Relaxed structures from a DFT study of these cases:
- a C dangling bond (backed by three Si, a C adatom over a second-layer C) with B in place of the C near the interface of SiO2 on the polar faces of 4H-SiC
- a C dangling bond (backed by three Si, a C adatom over a second-layer C) near the interface of SiO2 on the polar faces of 4H-SiC

They can include metastable forms and reference structures, such as a clean host or a free molecule. Learned potentials proposed many of the starting structures, and made any amorphous part.

A periodic cell (BC90H7O63Si120, charge -2), relaxed in r2SCAN:
281
Lattice="11.0972 0 0 -0.4268 11.089 0 -0.8096 0.6209 25.9901" pbc="T T T"
C 4.06 4.643 0.495
C 4.936 1.641 0.637
C 3.171 7.637 0.626
C 7.961 1.056 0.74
C 0.976 5.308 0.732
C 6.162 6.868 0.697
C 8.277 9.036 0.698
C 10.852 0.117 0.759
C 1.892 2.392 0.755
C 10.014 3.063 0.777
C 7.033 3.9 0.775
C 9.183 6.074 0.811
C 0.184 8.296 0.802
C 5.306 9.823 0.782
C 2.318 10.572 0.756
Si 3.634 2.906 1.237
Si 2.763 5.861 1.176
Si 5.733 5.134 1.302
Si 4.881 8.09 1.341
Si 1.895 8.829 1.342
Si 7.036 10.329 1.282
Si 1.457 0.674 1.384
Si 6.59 2.189 1.353
Si 0.606 3.58 1.389
Si 8.737 4.325 1.386
Si -0.227 6.593 1.44
Si 7.855 7.329 1.355
Si 9.983 9.507 1.381
Si 4.035 11.053 1.36
Si 9.642 1.374 1.498
C 2.753 5.842 3.127
C 6.59 2.153 3.235
C 3.616 2.9 3.166
C 5.727 5.113 3.199
C 7.875 7.319 3.236
C 4.878 8.075 3.219
C 1.905 8.804 3.229
C 7.035 10.309 3.195
C 4.036 11.04 3.238
C 1.468 0.667 3.261
C 9.599 1.394 3.331
C 0.615 3.612 3.262
C 8.734 4.356 3.26
C -0.225 6.576 3.289
C 9.998 9.526 3.262
Si 5.308 3.385 3.839
Si 2.333 4.124 3.827
Si 4.448 6.341 3.822
Si 6.589 8.57 3.839
Si 6.174 0.427 3.864
Si 3.181 1.176 3.856
Si 0.208 1.895 3.913
Si 8.294 2.628 3.896
Si 10.445 4.843 3.894
Si 7.435 5.592 3.859
Si 1.495 7.066 3.855
Si 9.58 7.804 3.888
Si 3.608 9.306 3.864
Si 0.62 10.025 3.878
Si 8.721 10.758 3.9
C 5.308 3.365 5.747
C 2.335 4.107 5.74
C 4.45 6.324 5.733
C 6.589 8.547 5.743
C 6.166 0.406 5.758
C 3.181 1.154 5.759
C 0.195 1.883 5.796
C 8.293 2.622 5.778
C 10.435 4.835 5.776
C 7.439 5.581 5.753
C 1.485 7.057 5.751
C 9.579 7.793 5.774
C 3.604 9.286 5.757
C 0.618 10.014 5.773
C 8.721 10.746 5.784
Si 1.479 0.655 6.401
Si 9.575 1.389 6.398
Si 6.584 2.129 6.39
Si 3.607 2.877 6.385
Si 0.631 3.615 6.393
Si 8.722 4.349 6.385
Si 5.729 5.095 6.372
Si 2.755 5.829 6.383
Si -0.224 6.564 6.383
Si 7.863 7.311 6.375
Si 4.882 8.052 6.373
Si 1.905 8.784 6.386
Si 10.007 9.521 6.397
Si 7.011 10.268 6.398
Si 4.034 11.009 6.388
C 1.479 0.665 8.292
C 9.577 1.399 8.28
C 6.582 2.132 8.283
C 3.611 2.883 8.286
C 0.632 3.622 8.28
C 8.728 4.355 8.27
C 5.733 5.103 8.265
C 2.758 5.837 8.284
C -0.223 6.576 8.268
C 7.867 7.322 8.261
C 4.885 8.061 8.271
C 1.906 8.792 8.28
C 10.01 9.535 8.281
C 7.014 10.276 8.291
C 4.034 11.018 8.287
Si 7.873 0.915 8.924
Si 4.879 1.649 8.941
Si 1.909 2.396 8.924
Si 10.023 3.121 8.898
Si 7.009 3.861 8.884
Si 4.032 4.605 8.92
Si 1.052 5.344 8.917
Si 9.157 6.093 8.874
Si 6.162 6.83 8.898
Si 3.188 7.563 8.917
Si 0.197 8.303 8.902
Si 8.298 9.046 8.905
Si 5.308 9.783 8.921
Si 2.331 10.521 8.915
Si -0.663 11.265 8.909
C 9.155 6.1 10.744
C 7.88 0.928 10.836
C 1.913 2.41 10.826
C 10.03 3.123 10.782
C 7.013 3.863 10.759
C 4.034 4.612 10.822
C 1.054 5.348 10.827
C 6.166 6.837 10.796
C 3.192 7.574 10.827
C 0.199 8.305 10.788
C 8.299 9.058 10.796
C 5.309 9.789 10.83
C 2.329 10.528 10.807
C -0.662 11.274 10.796
C 4.879 1.65 10.862
Si 8.732 4.364 11.306
Si 1.473 0.679 11.412
Si 5.759 5.096 11.4
Si -0.252 6.576 11.403
Si 7.882 7.318 11.397
Si 1.897 8.805 11.42
Si 10.017 9.544 11.397
Si 7.021 10.283 11.442
Si 9.599 1.419 11.461
Si 6.594 2.163 11.459
Si 3.607 2.9 11.495
Si 0.616 3.618 11.466
Si 2.766 5.846 11.455
Si 4.901 8.063 11.469
Si 4.019 11.001 11.476
C 8.738 4.336 13.089
C 1.48 0.668 13.273
C 5.774 5.084 13.268
C -0.262 6.561 13.287
C 7.889 7.311 13.279
C 1.882 8.796 13.301
C 10.021 9.547 13.272
C 7.017 10.282 13.336
C 9.604 1.41 13.41
C 6.589 2.146 13.375
C 0.611 3.608 13.396
C 2.775 5.857 13.368
C 4.912 8.056 13.418
C 4.013 10.97 13.405
C 3.591 2.909 13.462
Si 9.597 7.811 13.848
Si 10.377 4.841 13.917
Si 7.505 5.562 13.859
Si 4.53 6.302 13.926
Si 1.427 7.081 13.903
Si 0.618 10.04 13.891
Si 8.736 10.758 13.927
Si 6.153 0.412 13.966
Si 3.163 1.141 13.961
Si 0.229 1.868 13.985
Si 8.314 2.685 13.957
Si 5.346 3.406 13.957
Si 2.274 4.181 14.041
Si 6.651 8.544 13.968
Si 3.553 9.216 14.035
B 8.72 4.385 14.898
H 1.256 7.139 15.351
O 9.536 7.946 15.485
O 0.672 10.205 15.545
O 6.037 0.417 15.589
O 2.96 1.022 15.6
O 5.473 3.607 15.6
O 4.766 6.159 15.563
O 6.98 8.572 15.609
O 8.737 10.517 15.567
O 0.429 1.655 15.656
O 2.037 4.45 15.67
O 3.325 8.942 15.664
Si 8.484 9.006 16.129
Si 1.531 0.544 16.219
Si 5.189 4.908 16.517
Si 6.198 0.739 17.144
H 10.377 1.752 17.053
Si 2.411 5.12 17.101
O 2.434 6.739 17.109
Si 3.073 8.235 17.113
O 7.415 1.778 17.329
O 3.895 4.578 17.441
O 4.858 1.444 17.745
O 6.28 5.277 17.65
O 8.747 8.968 17.703
O 4.533 8.162 17.797
O 1.228 11.503 17.826
O 9.999 1.527 17.917
O 6.057 10.401 17.877
O 2.089 9.096 18.076
O 1.504 4.568 18.326
Si 8.598 2.161 18.359
O 8.724 3.78 18.483
Si 5.568 9.056 18.64
O 8.955 6.493 18.693
Si 8.389 7.994 18.934
Si 1.479 10.325 18.937
O 6.776 8.064 19.05
Si 4.555 2.208 19.145
Si 5.887 5.029 19.24
O 2.995 2.597 19.298
O 5.496 3.472 19.411
Si 8.707 5.075 19.453
O 0.063 10.021 19.646
Si 1.882 3.702 19.657
H 4.842 5.921 19.73
O 8.17 1.469 19.765
O 4.841 9.536 19.989
O 7.236 5.223 20.118
O 0.529 2.991 20.198
O 2.505 10.669 20.168
O 4.976 1.152 20.285
O 9.043 8.597 20.271
O 9.806 4.867 20.614
Si 4.058 10.758 20.675
Si 10.089 9.7 20.815
O 2.429 4.661 20.874
Si 8.664 1.177 21.27
Si -0.519 3.608 21.288
O 9.25 10.996 21.299
O 9.519 2.485 21.724
O 1.05 6.71 21.748
O -0.231 9.033 22.069
O 7.341 0.94 22.192
Si 1.651 5.26 22.176
O 4.522 10.668 22.223
O 0.406 4.231 22.485
Si 0.198 7.648 22.762
Si 5.62 11.535 23.07
O 9.97 6.806 23.2
O 2.533 5.517 23.502
O 5.21 1.584 23.813
O 1.153 7.93 24.039
O 8.849 4.47 24.087
O 4.109 3.712 24.209
O 9.755 2.039 24.312
O 5.075 6.006 24.298
O 3.938 8.201 24.267
O 6.671 8.263 24.27
O 2.382 10.13 24.324
O 8.707 10.387 24.322
O 6.167 10.668 24.3
O -0.001 11.254 24.328
O 2.619 1.595 24.354
Si 9.594 5.888 24.478
Si 3.679 5.185 24.615
Si 4.072 2.217 24.754
Si 5.32 7.525 24.827
Si 2.445 8.579 24.777
Si 7.317 9.682 24.843
Si 1.499 11.333 24.91
Si 9.632 11.636 24.894
Si 8.795 3.136 25.05
O 7.437 2.164 25.32
O -0.088 5.686 25.283
O 8.548 6.778 25.346
H 1 3.028 25.651
H 6.256 4.507 25.671
H -0.649 8.869 25.697
H 4.465 10.456 25.68

A periodic cell (BC90H7O63Si120, charge +2), relaxed in HSE06:
281
Lattice="11.0972 0 0 -0.4268 11.089 0 -0.8096 0.6209 25.9901" pbc="T T T"
C 4.057 4.635 0.517
C 3.165 7.625 0.642
C 7.96 1.048 0.749
C 4.932 1.635 0.662
C 0.966 5.301 0.737
C 6.153 6.864 0.718
C 8.27 9.033 0.718
C 10.847 0.115 0.784
C 1.884 2.383 0.777
C 10.009 3.053 0.808
C 7.029 3.892 0.796
C 9.181 6.069 0.819
C 0.178 8.291 0.821
C 5.302 9.818 0.797
C 2.315 10.562 0.774
Si 3.625 2.899 1.241
Si 2.748 5.853 1.179
Si 5.733 5.131 1.303
Si 4.873 8.086 1.341
Si 7.031 10.328 1.282
Si 1.456 0.663 1.39
Si 6.593 2.177 1.363
Si 0.602 3.58 1.396
Si 8.734 4.321 1.403
Si -0.23 6.585 1.447
Si 7.851 7.322 1.358
Si 1.892 8.82 1.352
Si 9.977 9.501 1.388
Si 4.031 11.044 1.37
Si 9.629 1.366 1.512
C 2.746 5.843 3.138
C 3.616 2.9 3.175
C 5.724 5.112 3.209
C 7.872 7.319 3.246
C 4.874 8.072 3.229
C 1.901 8.806 3.244
C 7.03 10.314 3.207
C 1.463 0.669 3.273
C 9.597 1.39 3.349
C 6.59 2.153 3.252
C 0.613 3.61 3.278
C 8.731 4.359 3.28
C -0.227 6.572 3.304
C 9.994 9.523 3.274
C 4.032 11.037 3.253
Si 5.306 3.389 3.846
Si 2.335 4.126 3.823
Si 4.445 6.34 3.825
Si 6.589 8.572 3.838
Si 6.167 0.432 3.866
Si 3.18 1.179 3.855
Si 0.206 1.897 3.925
Si 8.293 2.635 3.897
Si 10.44 4.845 3.898
Si 7.433 5.596 3.859
Si 1.491 7.072 3.853
Si 9.576 7.805 3.892
Si 3.603 9.307 3.863
Si 0.614 10.027 3.88
Si 8.721 10.753 3.904
C 2.333 4.125 5.743
C 4.452 6.341 5.738
C 6.588 8.564 5.746
C 6.166 0.422 5.766
C 3.178 1.172 5.762
C 0.195 1.899 5.806
C 8.292 2.636 5.786
C 5.308 3.382 5.754
C 10.436 4.85 5.786
C 7.438 5.596 5.761
C 1.485 7.073 5.757
C 9.579 7.809 5.782
C 3.603 9.303 5.762
C 0.615 10.03 5.779
C 8.719 10.761 5.792
Si 1.476 0.667 6.393
Si 9.575 1.402 6.389
Si 6.581 2.144 6.381
Si 3.605 2.893 6.371
Si 0.629 3.627 6.382
Si 8.722 4.363 6.376
Si 5.728 5.108 6.363
Si 2.757 5.845 6.37
Si -0.227 6.58 6.372
Si 7.863 7.326 6.365
Si 4.88 8.068 6.361
Si 1.903 8.799 6.377
Si 10.004 9.536 6.392
Si 7.01 10.279 6.39
Si 4.031 11.026 6.377
C 1.471 0.669 8.293
C 9.572 1.404 8.278
C 6.579 2.138 8.284
C 3.604 2.886 8.275
C 0.627 3.626 8.282
C 8.727 4.362 8.27
C 5.729 5.107 8.266
C 2.754 5.845 8.274
C -0.228 6.584 8.268
C 7.862 7.328 8.257
C 4.881 8.067 8.263
C 1.902 8.8 8.275
C 10.003 9.543 8.286
C 7.009 10.28 8.289
C 4.027 11.021 8.28
Si 7.87 0.914 8.905
Si 4.87 1.651 8.912
Si 1.907 2.396 8.897
Si 10.013 3.121 8.876
Si 7.011 3.867 8.863
Si 4.023 4.607 8.89
Si 1.051 5.351 8.888
Si 9.149 6.1 8.851
Si 6.156 6.838 8.876
Si 3.183 7.57 8.897
Si 0.193 8.313 8.879
Si 8.29 9.047 8.895
Si 5.302 9.787 8.905
Si 2.326 10.524 8.899
Si -0.672 11.272 8.901
C 9.149 6.099 10.739
C 7.873 0.914 10.82
C 4.86 1.648 10.842
C 1.911 2.395 10.817
C 10.02 3.115 10.783
C 7.013 3.859 10.758
C 4.021 4.605 10.801
C 1.05 5.346 10.807
C 6.154 6.839 10.778
C 3.185 7.572 10.812
C 0.192 8.318 10.775
C 8.288 9.044 10.798
C 5.3 9.79 10.817
C 2.319 10.527 10.795
C -0.679 11.281 10.805
Si 8.73 4.364 11.283
Si 5.743 5.106 11.339
Si -0.244 6.597 11.327
Si 1.463 0.665 11.398
Si 6.584 2.137 11.395
Si 0.627 3.607 11.382
Si 2.763 5.852 11.427
Si 7.86 7.31 11.383
Si 4.89 8.072 11.444
Si 1.897 8.808 11.402
Si 10.001 9.548 11.385
Si 7.008 10.275 11.428
Si 9.569 1.413 11.46
Si 3.599 2.899 11.458
Si 4.009 10.996 11.462
C 8.76 4.364 13.16
C 5.756 5.085 13.2
C 1.46 0.678 13.258
C 6.563 2.132 13.291
C 2.777 5.867 13.345
C -0.246 6.585 13.258
C 7.868 7.293 13.284
C 1.876 8.812 13.28
C 10.007 9.546 13.258
C 7.005 10.283 13.322
C 0.619 3.599 13.364
C 4.907 8.066 13.388
C 3.998 10.975 13.393
C 9.559 1.428 13.458
C 3.572 2.918 13.494
Si 10.438 4.857 13.517
Si 5.328 3.395 13.803
Si 9.572 7.82 13.839
Si 6.137 0.405 13.947
Si 8.242 2.725 13.943
Si 7.484 5.544 13.869
Si 4.531 6.32 13.877
Si 1.454 7.107 13.889
Si 0.606 10.044 13.882
Si 8.715 10.743 13.938
Si 3.144 1.125 13.97
Si 0.211 1.851 14
Si 2.264 4.211 14.035
Si 6.638 8.55 13.964
Si 3.545 9.219 14.03
B 7.286 4.015 15.285
H 1.247 7.152 15.332
O 4.846 6.177 15.497
O 9.52 7.902 15.466
O 0.651 10.216 15.52
O 6.077 0.492 15.557
O 2.944 1.013 15.593
O 0.436 1.669 15.649
O 5.924 3.744 15.614
O 1.901 4.497 15.621
O 6.978 8.552 15.588
O 3.321 8.925 15.641
O 8.733 10.479 15.559
Si 8.478 8.975 16.136
Si 1.52 0.532 16.232
Si 5.224 5.038 16.555
O 2.523 6.707 17.048
Si 6.234 0.738 17.14
H 10.423 1.816 17.127
Si 2.407 5.099 17.052
Si 3.086 8.237 17.114
O 3.893 4.435 17.18
O 7.471 1.759 17.314
O 4.906 1.48 17.707
O 6.226 5.401 17.727
O 8.758 8.923 17.691
O 4.546 8.18 17.781
O 6.066 10.388 17.83
O 1.222 11.469 17.82
O 10.03 1.566 17.969
O 2.07 9.066 18.052
O 1.572 4.575 18.315
Si 8.61 2.162 18.397
O 8.671 3.796 18.446
Si 5.584 9.063 18.641
O 8.939 6.467 18.694
Si 8.395 7.974 18.948
Si 1.479 10.294 18.945
O 6.783 8.064 19.038
Si 4.572 2.21 19.123
O 3.02 2.61 19.257
Si 5.884 5.052 19.337
O 5.494 3.496 19.355
Si 8.71 5.059 19.472
Si 1.915 3.704 19.663
O 0.074 9.995 19.658
O 8.168 1.484 19.788
H 4.815 5.915 19.829
O 4.869 9.555 19.979
O 2.529 10.654 20.138
O 4.991 1.152 20.248
O 0.562 2.991 20.175
O 7.25 5.214 20.165
O 9.058 8.574 20.267
O 9.82 4.813 20.598
Si 4.072 10.766 20.667
Si -1.002 9.675 20.827
O 2.456 4.664 20.87
Si 8.679 1.16 21.288
Si -0.483 3.575 21.285
O 9.239 10.965 21.287
O 9.571 2.444 21.728
O 1.058 6.694 21.761
O -0.235 9.007 22.08
O 7.355 0.942 22.208
Si 1.67 5.249 22.177
O 4.529 10.694 22.211
O 0.437 4.207 22.473
Si 0.201 7.625 22.774
Si 5.631 11.535 23.074
O 9.979 6.779 23.222
O 2.545 5.5 23.509
O 5.224 1.574 23.839
O 8.831 4.461 24.131
O 1.152 7.911 24.054
O 4.12 3.702 24.245
O 9.748 2.032 24.339
O 5.079 5.996 24.331
O 3.935 8.188 24.291
O 6.676 8.25 24.308
O 6.167 10.655 24.302
O 2.629 1.583 24.386
O 2.376 10.117 24.352
O 8.711 10.378 24.361
O -0.003 11.256 24.355
Si 9.59 5.875 24.497
Si 3.684 5.176 24.62
Si 4.081 2.205 24.764
Si 5.318 7.518 24.839
Si 2.44 8.564 24.78
Si 7.314 9.676 24.852
Si 1.497 11.325 24.92
Si 9.629 11.632 24.91
Si 8.791 3.123 25.072
O -0.1 5.666 25.318
O 7.441 2.144 25.365
O 8.555 6.764 25.379
H 0.991 3.013 25.672
H 6.251 4.5 25.692
H -0.653 8.866 25.717
H 4.464 10.448 25.694

A periodic cell (BC90H7O63Si120, charge +1, net moment 1 μB), relaxed in HSE06:
281
Lattice="11.0972 0 0 -0.4268 11.089 0 -0.8096 0.6209 25.9901" pbc="T T T"
C 4.058 4.635 0.515
C 3.166 7.626 0.64
C 7.963 1.048 0.748
C 4.935 1.635 0.661
C 0.968 5.302 0.737
C 6.154 6.864 0.716
C 8.271 9.033 0.715
C 10.849 0.116 0.783
C 1.886 2.383 0.776
C 10.012 3.053 0.808
C 7.031 3.892 0.794
C 9.183 6.069 0.819
C 0.181 8.291 0.82
C 5.305 9.818 0.795
C 2.317 10.562 0.775
Si 3.627 2.899 1.242
Si 2.75 5.853 1.18
Si 5.734 5.131 1.302
Si 4.874 8.086 1.341
Si 7.033 10.329 1.283
Si 1.458 0.663 1.392
Si 6.596 2.177 1.363
Si 0.605 3.581 1.398
Si 8.736 4.321 1.403
Si -0.227 6.586 1.448
Si 7.852 7.323 1.358
Si 1.894 8.82 1.353
Si 9.979 9.502 1.387
Si 4.034 11.045 1.371
Si 9.632 1.367 1.512
C 2.75 5.843 3.137
C 3.62 2.9 3.173
C 5.727 5.112 3.207
C 7.875 7.319 3.244
C 4.877 8.072 3.228
C 1.905 8.805 3.243
C 7.033 10.314 3.205
C 1.467 0.67 3.272
C 9.601 1.391 3.348
C 6.594 2.154 3.251
C 0.618 3.611 3.278
C 8.734 4.359 3.278
C -0.223 6.572 3.303
C 9.997 9.523 3.271
C 4.035 11.037 3.252
Si 5.309 3.389 3.848
Si 2.339 4.126 3.827
Si 4.448 6.341 3.828
Si 6.592 8.572 3.84
Si 6.171 0.432 3.867
Si 3.185 1.18 3.858
Si 0.209 1.897 3.928
Si 8.297 2.635 3.899
Si 10.444 4.845 3.9
Si 7.436 5.596 3.861
Si 1.496 7.072 3.856
Si 9.58 7.804 3.893
Si 3.607 9.308 3.866
Si 0.618 10.027 3.881
Si 8.725 10.753 3.906
C 2.339 4.125 5.743
C 4.455 6.341 5.738
C 6.593 8.565 5.744
C 6.171 0.422 5.764
C 3.184 1.174 5.761
C 0.2 1.899 5.805
C 8.296 2.635 5.785
C 5.313 3.382 5.753
C 10.44 4.849 5.784
C 7.442 5.596 5.758
C 1.49 7.072 5.756
C 9.584 7.808 5.779
C 3.608 9.304 5.762
C 0.622 10.03 5.777
C 8.724 10.76 5.79
Si 1.483 0.668 6.396
Si 9.58 1.402 6.393
Si 6.585 2.144 6.385
Si 3.611 2.893 6.381
Si 0.635 3.628 6.387
Si 8.726 4.363 6.381
Si 5.732 5.109 6.367
Si 2.762 5.844 6.378
Si -0.22 6.578 6.375
Si 7.867 7.326 6.367
Si 4.885 8.068 6.365
Si 1.908 8.799 6.382
Si 10.011 9.534 6.392
Si 7.015 10.28 6.392
Si 4.037 11.027 6.384
C 1.481 0.671 8.288
C 9.579 1.403 8.276
C 6.583 2.138 8.28
C 3.612 2.886 8.282
C 0.635 3.627 8.277
C 8.73 4.36 8.269
C 5.733 5.107 8.263
C 2.759 5.843 8.278
C -0.22 6.58 8.263
C 7.868 7.329 8.254
C 4.886 8.066 8.263
C 1.908 8.798 8.275
C 10.013 9.539 8.278
C 7.014 10.283 8.285
C 4.035 11.023 8.283
Si 7.874 0.918 8.911
Si 4.879 1.653 8.93
Si 1.911 2.399 8.911
Si 10.025 3.121 8.879
Si 7.01 3.865 8.867
Si 4.03 4.607 8.906
Si 1.056 5.348 8.902
Si 9.158 6.101 8.852
Si 6.161 6.837 8.882
Si 3.189 7.568 8.905
Si 0.199 8.305 8.886
Si 8.299 9.053 8.889
Si 5.308 9.787 8.911
Si 2.333 10.524 8.903
Si -0.66 11.268 8.895
C 9.155 6.099 10.729
C 7.879 0.921 10.82
C 1.913 2.403 10.819
C 10.029 3.117 10.775
C 7.004 3.855 10.753
C 4.03 4.606 10.81
C 1.055 5.343 10.815
C 6.161 6.838 10.778
C 3.192 7.569 10.813
C 0.197 8.301 10.778
C 8.299 9.056 10.78
C 5.307 9.787 10.817
C 2.329 10.524 10.793
C -0.661 11.273 10.786
C 4.874 1.649 10.858
Si 8.726 4.361 11.256
Si 1.476 0.671 11.395
Si 9.592 1.404 11.434
Si 6.594 2.145 11.437
Si 0.624 3.616 11.423
Si 5.748 5.106 11.369
Si 2.768 5.848 11.439
Si -0.243 6.574 11.362
Si 7.872 7.324 11.36
Si 1.901 8.803 11.404
Si 10.016 9.543 11.376
Si 7.016 10.28 11.424
Si 3.603 2.9 11.489
Si 4.896 8.068 11.453
Si 4.018 10.996 11.469
C 8.697 4.339 13.073
C 5.764 5.098 13.232
C 7.888 7.333 13.24
C 10.026 9.541 13.246
C 1.48 0.675 13.251
C 2.777 5.864 13.347
C -0.262 6.556 13.272
C 1.881 8.803 13.278
C 7.014 10.289 13.314
C 9.611 1.392 13.394
C 6.591 2.141 13.355
C 0.61 3.603 13.381
C 4.91 8.065 13.395
C 4.008 10.973 13.393
C 3.595 2.918 13.455
Si 10.415 4.844 13.788
Si 7.461 5.624 13.801
Si 9.589 7.82 13.837
Si 8.314 2.627 13.9
Si 4.526 6.316 13.915
Si 1.445 7.094 13.887
Si 0.621 10.045 13.876
Si 8.735 10.73 13.914
Si 6.143 0.406 13.961
Si 3.162 1.143 13.959
Si 0.237 1.85 13.989
Si 5.354 3.418 13.956
Si 2.285 4.195 14.039
Si 6.643 8.561 13.951
Si 3.549 9.219 14.032
B 8.613 4.368 14.74
H 1.247 7.149 15.33
O 4.803 6.164 15.53
O 9.527 7.925 15.459
O 0.663 10.215 15.515
O 8.739 10.491 15.54
O 6.06 0.439 15.572
O 2.948 1.022 15.583
O 0.434 1.658 15.637
O 5.537 3.641 15.571
O 1.972 4.49 15.637
O 6.986 8.557 15.572
O 3.315 8.932 15.641
Si 8.48 8.987 16.125
Si 1.527 0.537 16.221
Si 5.195 4.92 16.51
Si 6.213 0.74 17.145
H 10.403 1.812 17.101
Si 2.395 5.131 17.086
O 2.439 6.745 17.061
Si 3.068 8.243 17.112
O 7.447 1.759 17.311
O 3.874 4.557 17.359
O 6.261 5.293 17.648
O 4.878 1.455 17.729
O 8.746 8.935 17.683
O 4.524 8.183 17.788
O 6.057 10.391 17.845
O 1.218 11.486 17.814
O 10.009 1.54 17.936
O 2.066 9.093 18.051
O 1.508 4.585 18.315
Si 8.6 2.161 18.374
O 8.707 3.781 18.471
Si 5.569 9.063 18.639
O 8.947 6.479 18.694
Si 8.384 7.978 18.935
Si 1.47 10.313 18.94
O 6.773 8.065 19.031
Si 4.548 2.213 19.13
Si 5.878 5.034 19.246
O 2.991 2.611 19.259
O 5.483 3.48 19.383
Si 8.697 5.065 19.46
Si 1.885 3.71 19.647
H 4.824 5.923 19.722
O 0.061 10.015 19.652
O 8.169 1.47 19.771
O 4.857 9.554 19.984
O 7.226 5.22 20.117
O 0.534 3 20.178
O 2.509 10.654 20.15
O 4.957 1.159 20.27
O 9.041 8.592 20.257
O 9.79 4.84 20.617
Si 4.056 10.765 20.667
Si 10.084 9.686 20.816
O 2.434 4.662 20.864
Si 8.67 1.167 21.273
Si -0.511 3.593 21.28
O 9.238 10.975 21.299
O 9.545 2.457 21.728
O 1.057 6.699 21.763
O -0.244 9.011 22.069
O 7.347 0.94 22.199
Si 1.656 5.246 22.17
O 4.519 10.685 22.215
O 0.415 4.216 22.474
Si 0.197 7.634 22.765
Si 5.625 11.531 23.063
O 9.977 6.789 23.225
O 2.536 5.491 23.506
O 5.223 1.569 23.842
O 1.148 7.923 24.049
O 8.831 4.464 24.133
O 4.125 3.702 24.247
O 9.754 2.035 24.341
O 5.074 5.998 24.328
O 3.934 8.19 24.29
O 6.676 8.25 24.308
O 6.168 10.655 24.295
O 2.628 1.587 24.388
O 2.38 10.121 24.355
O 8.712 10.379 24.363
O -0.001 11.255 24.356
Si 9.593 5.879 24.495
Si 3.679 5.176 24.614
Si 4.083 2.205 24.763
Si 5.316 7.518 24.837
Si 2.438 8.567 24.778
Si 7.313 9.678 24.848
Si 1.499 11.327 24.921
Si 9.631 11.633 24.908
Si 8.795 3.124 25.072
O -0.097 5.668 25.317
O 7.445 2.146 25.363
O 8.558 6.766 25.379
H 0.994 3.013 25.672
H 6.253 4.5 25.69
H -0.649 8.866 25.716
H 4.467 10.45 25.693
